Simulation summary

We ran OFR2 on Mn2GeCl6 [C2/m] (spins up-down-up-down) and found that its net magnetic moment μ is 0.00 μB per atom.
We ran MS2 on MnPd6In [P4/mmm] and found that its net magnetic moment μ is 0.60 μB per atom.
When SrMg2NiF8 [P2/m] (spins parallel) is calculated with LDA+U, the net magnetic moment μ is 0.17 μB per atom.
We ran TM on UAl3 [Pm-3m] (+2.25% uniaxial strain along [001]) (remark: not the ground state) and found that its net magnetic moment μ is 0.60 μB per atom.